NaRaCuF₆ (P312, trigonal) by r²SCAN -> formation energy relative to the convex hull 8 meV atom⁻¹, cohesive energy (E_coh) 4.12 eV atom⁻¹, mass density 4.75 g cm⁻³, ΔH_f (incl. SOC) -2.814 eV atom⁻¹
Y₄P₂SeS (P2/m, monoclinic) by r²SCAN -> rigidity modulus 59.1 GPa, modulus of elasticity 145 GPa, Poisson ratio 0.23, mass density 4.82 g cm⁻³, bulk modulus under hydrostatic loading 88.7 GPa, A^U 0.65
Ca₃BeON₂ (P4/mmm, tetragonal) by r2SCAN shifted to the HSE06 gap -> refractive index n (λ → ∞) 2.12, ε_∞ 4.51, n at 589 nm 2.23, long-wavelength birefringence 0.183, Δn at 589 nm 0.237, direct optical absorption onset E_onset at 1 μm⁻¹ 3.01 eV
Nb₂RhZn (P4/mmm, tetragonal) by r²SCAN -> volume-normalised absorption cross-section of a small spherical particle in water over 400–700 nm 15 μm²/μm³, volume-normalised absorption cross-section of a small spherical particle in water over 700–1350 nm 3.2 μm²/μm³
PdPt₈B₅ (C2/m, monoclinic) by r²SCAN -> electronic density of states N(E_F) with SO coupling 0.19 per eV per atom
KCa₁₂Si₄O₁₈(SO₄)₂F (R3̄m, rhombohedral) by r²SCAN -> NN S–O separation 1.48 Å, NN Si–O separation 1.62 Å, NN Ca–O separation 2.26 Å, NN Ca–F separation 2.37 Å, NN K–O separation 2.90 Å
YNbRu2 (Fm-3m) by r²SCAN (remark: metallic, and in good metals electrons carry most of the heat) -> B/G ratio 2.67, longitudinal speed of sound 5.43 km/s, speed of sound (transverse waves) 2.71 km/s, average acoustic velocity 3.04 km/s, T_D 350 K, minimal lattice thermal conductivity (k_min) 0.90 W/mK
Ba₃In₄Sn₄ (Immm, orthorhombic) by r²SCAN -> average Bader charge of Ba 1.23 e, average Bader charge of In -0.13 e, average Bader charge of Sn -0.80 e